mBEEF predicts that η2-AlCu has a N(E) within ~0.4 eV of E_F of 0.202 states/eV per atom.